Mo substituting for Ti (MoTi) in NiAs-type TiSe (P6₃/mmc, No. 194) (1/18 substitution) was studied in r2SCAN+rVV10, where its substitution energy equals 2.26 eV. Within HISS, Br substituting for N (BrN) in AgBC₄N₄ (P-43m, No. 215) (1/16 substitution) is found to have a calculated gap between filled and empty levels of 3.261 eV. Within HSE06, Sn substituting for Si (SnSi) (site 5 of 5) in HfCo₂NiSi₅ (P3m1, No. 156) (1/20 substitution) is found to have a density of states within about 0.4 eV of the Fermi level of 0.269 states/eV per atom. Sr4Zn (I4/mmm) was studied in r2SCAN, where its lattice constant a equals 4.044 Å and its lattice constant c equals 27.31 Å. Within vdW-DF-C09, Nb₅Ru₆Pt (C2/m, No. 12) is found to have a density of states within about 0.4 eV of the Fermi level of 0.782 states/eV per atom. Within HSE06, the (101) surface of Ti4NbGe3 (I4/mcm) (6.8 Å film) is found to have a density of states within about 0.2 eV of the Fermi level of 0.535 states/eV per atom. The (110) surface of ScZrZn2 (P4/mmm) (9.2 Å film) was studied in r2SCAN+SOC, where its surface energy equals 1.55 J/m2. TiCu₂ (10-10) (P6₃/mmc, No. 194) (8.3 Å thick) was studied in HSE12, where its calculated band gap equals 0.00 eV. Within HSE06, Na₃LiAu₄Br₈ (R-3m, No. 166) (remark: doubtful) is found to have a hole mass (harmonic mean over directions) of 1.500 m_e. A 2D sheet of CdAt₂ (R-3m, No. 166) (thickness of 3 layers) was studied in rVV10, where its ionization energy equals 5.84 eV. CsSrSb (P4/nmm, No. 129) was studied in PBEsol, where its bulk modulus equals 16 GPa. Within r2SCAN+D3(BJ)-ATM, a neutral O vacancy (next to 2 Ru) in Ba2TiRuO6 (P4/mmm) (40-atom cell) is found to have a density of states within about 0.4 eV of the Fermi level of 0.241 states/eV per atom, a spin polarisation near the Fermi level of -4.03 %, a net spin moment of the cell of 5.62 μB and a largest spin moment on one atom of 1.308 μB.